First-principles data

Formula  System  Method  Remark  Result
W substituting for Ni at the Σ3 (112)[1-10] symmetric tilt grain boundary in CsCl-type NiAl  2.49 solute atoms per nm²  PBEsol + Landauer transport  the same calculation in r2SCAN missed its lab check on pure metals' clean boundaries; may not be converged  increase in resistance-area product over the clean boundary 0.442 fΩ m²; resistance-area product 0.722 fΩ m²; 1 − T̄ (T̄ = mean electron transmission probability) 43.1 %; specific Landauer conductance (per unit area) 0.5972 ×10¹⁵ S/m²
interstitial O at the asymmetric 77° grain boundary (9 -5 -4 -3)/(-3 8 -5 -7) in hcp Ru  site ranked 73 of 116 from the most stable by a learned potential, 1.09 solute atoms per nm²  PBEsol + Landauer transport  the same calculation in r2SCAN missed its lab check on pure metals' clean boundaries  increase in resistance-area product over the clean boundary 0.064 fΩ m²; resistance-area product 0.770 fΩ m²; mean electron reflectivity seen from the (9 $\bar{5}$ $\bar{4}$ $\bar{3}$) grain 53.2 %; mean electron reflectivity seen from the ($\bar{3}$ 8 $\bar{5}$ $\bar{7}$) grain 56.7 %; specific Landauer conductance (per unit area) 0.7136 ×10¹⁵ S/m²
C at the grain boundary of a Σ3 (112)[1$\bar{1}$0] symmetric tilt bicrystal of fcc Rh  interstitial solute, N/A = 1.41 nm⁻²  PBEsol + Landauer transport  the same calculation in r2SCAN missed its lab check on pure metals' clean boundaries; may not be converged  increase in resistance-area product over the clean boundary -0.003 fΩ m²; resistance-area product 0.383 fΩ m²; 1 − T̄ (T̄ = mean electron transmission probability) 46.7 %; specific Landauer conductance (per unit area) 1.222 ×10¹⁵ S/m²
H in the core of the Σ5 (001) CSL twist boundary in bcc Mo  interstitial solute, N/A = 2.01 nm⁻²  PBEsol + Landauer transport  the same calculation in r2SCAN missed its lab check on pure metals' clean boundaries; may not be converged  increase in resistance-area product over the clean boundary 0.080 fΩ m²; resistance-area product 1.15 fΩ m²; 1 − T̄ (T̄ = mean electron transmission probability) 59.4 %; specific Landauer conductance (per unit area) 0.5168 ×10¹⁵ S/m²